Calculated properties

When SrGaGe (P3m1) is calculated with r2SCAN meta-GGA, the volume per atom is 25 Å3/atom. We ran r2SCAN meta-GGA on Pt2TaAl (P4/mmm) and found that its avg. Bader vol. (Pt) is 21.2 Å3, its avg. Bader vol. (Ta) is 13.8 Å3 and its avg. Bader vol. (Al) is 4.7 Å3. When NbVO4 (I4_1md) is calculated with r2SCAN+U, the size of the V NMR quadrupolar coupling CQ is 8.30 MHz and the frequency of the uppermost V NQR line is 1.73 MHz. When YIr3Si2 (Imma) is calculated with r2SCAN meta-GGA, the shear modulus is 115 GPa, the elastic modulus (E) is 294 GPa, the Poisson's ratio ν is 0.28, the density is 12.5 g/cm³, the K is 217 GPa and the universal anisotropy index A^U is 0.20. We ran r2SCAN meta-GGA on CaMg2Ge2 (I4/mmm) and found that its shortest Ge–Ge distance is 2.51 Å, its shortest Mg–Ge bond length is 2.72 Å and its shortest Ca–Ge bond length is 3.36 Å. We ran r2SCAN meta-GGA on Ta3Mn2 (P4/mmm) and found that its ⟨q_Bader⟩(Ta) is 0.49 e and its ⟨q_Bader⟩(Mn) is -0.74 e. When Tl3Sm3NpS8 (R-3m) is calculated with r2SCAN+rVV10 shifted to the HSE06 gap (remark: 4f levels left out), the theoretical blueshift of the absorption onset from the bandgap is 0.62 eV, the direct absorption onset at α = 10 μm⁻¹ is 3.35 eV, the direct absorption coefficient at 589 nm is 0.015 per μm and the theoretical maximum power conversion efficiency of a 0.5 μm thick solar cell from direct absorption is 8.3 %. We ran r2SCAN meta-GGA on LaAg2As2 (I4/mmm) and found that its spectral reflectance R(λ) at 450 nm is 51 %, its spectral reflectance R(λ) at 550 nm is 51 %, its spectral reflectance R(λ) at 633 nm is 48 % and its spectral reflectance R(λ) at 650 nm is 48 %. When CaWSbO6 (C2/c) is calculated with r2SCAN+U, the ⟨q_Bader⟩(Ca) is 1.69 e, the ⟨q_Bader⟩(W) is 2.90 e, the ⟨q_Bader⟩(Sb) is 3.03 e and the ⟨q_Bader⟩(O) is -1.27 e. When Ba3Mg3In8 (Immm) is calculated with r2SCAN meta-GGA, the PDOS(EF) of barium 5d orbitals per eV per atom of Ba is 0.35, the PDOS(EF) of indium 5s orbitals per eV per atom of In is 0.048 and the PDOS(EF) of indium 5p orbitals per eV per atom of In is 0.28. We ran r2SCAN meta-GGA on BaIrCuAl5 (Imm2) and found that its ε″ (interband, 3 eV) is 11 and its ε″ (interband, 5 eV) is 6.4. When SrPdCd2 (Cmcm) is calculated with r2SCAN meta-GGA, the elastic modulus c44 is 19.2 GPa, the elastic modulus c55 is 25.2 GPa and the elastic modulus c66 is 23.7 GPa. We ran r2SCAN meta-GGA on KTiS2 (R3m) and found that its shortest Ti–S bond length is 2.51 Å and its shortest K–S bond length is 3.08 Å. When PtAuTe4 (C2/m) is calculated with r2SCAN+rVV10, the real part of the dielectric function at 633 nm is -22 and the imaginary relative permittivity (2nk) at 633 nm is 24. We ran r2SCAN+U on PbFe2V2O8F2 (C2/m) and found that its magnitude of the Fe spin magnetic moment with spin-orbit coupling is 4.02 Bohr magnetons. When C8H15N3O2S (P-1) is calculated with r2SCAN+rVV10, the hole eff. mass (17° from [110]) is 31 m0.